Simulation summary

An In atom (bonded to 6 O; 3.86 Å from the defect) at an O vacancy holding one H (charge +1; as H on metal; the missing O was bonded to 3 In; nearest metals In at 2.0 Å, In at 2.0 Å, In at 2.2 Å, Ga at 3.5 Å and Zn at 3.7 Å) in amorphous In-Ga-Zn-O (In:Ga:Zn = 3:1:2) was studied in r2SCAN meta-GGA (remark: not checked against measurements; a learned potential made the glass; without the cell's charged background, about 0.2 eV higher per unit of positive charge; with the core hole its sign may differ), where its initial-state In 1s binding energy relative to the average for indium in the defect-free film equals 0.18 eV and its change in the atom's initial-state In 1s binding energy on introducing the defect equals 0.15 eV.
Within r2SCAN meta-GGA, an In atom (bonded to 5 O and 1 H; to 6 O without the defect; 2.03 Å from the defect) at an O vacancy holding one H (charge +1; as H on metal; the missing O was bonded to 3 In and 1 Ga; nearest metals Ga at 1.7 Å, In at 2.2 Å, In at 2.5 Å, Ga at 3.3 Å and In at 3.4 Å) in amorphous In-Ga oxide (In:Ga = 3:1) (remark: not checked against measurements; a learned potential made the glass; without the cell's charged background, about 0.2 eV higher per unit of positive charge; with the core hole its sign may differ) is found to have an initial-state In 1s binding energy relative to the average for indium in the defect-free film of 0.34 eV and a change in the atom's initial-state In 1s binding energy on introducing the defect of 0.26 eV.
Within r2SCAN meta-GGA, an In atom (bonded to 6 O; 3.74 Å from the defect) at interstitial H (charge -1; as H on metal; nearest metals Ga at 1.6 Å, Zn at 3.0 Å, In at 3.0 Å, Zn at 3.1 Å and Ga at 3.2 Å) in non-crystalline InGaZnO4 formed by cooling at 270 kelvin per picosecond (remark: not checked against measurements; a learned potential made the glass; usually not the lowest form at this charge; includes a lasting rearrangement of the glass; without the cell's charged background, about 0.2 eV higher per unit of positive charge; with the core hole its sign may differ) is found to have an initial-state In 1s binding energy relative to the average for indium in the defect-free film of -0.18 eV and a change in the atom's initial-state In 1s binding energy on introducing the defect of -0.16 eV.
Within r2SCAN meta-GGA, an In atom (bonded to 4 O; to 5 O without the defect; 2.58 Å from the defect) at an O vacancy holding one H (charge +1; as H on metal; the missing O was bonded to 3 In and 1 Ga; nearest metals Ga at 1.7 Å, In at 2.3 Å, In at 2.6 Å, In at 2.7 Å and In at 3.3 Å) in amorphous In-Ga-Zn-O (In:Ga:Zn = 3:1:1) (remark: not checked against measurements; a learned potential made the glass; without the cell's charged background, about 0.2 eV higher per unit of positive charge; with the core hole its sign may differ) is found to have an initial-state In 1s binding energy relative to the average for indium in the defect-free film of 0.76 eV and a change in the atom's initial-state In 1s binding energy on introducing the defect of 0.26 eV.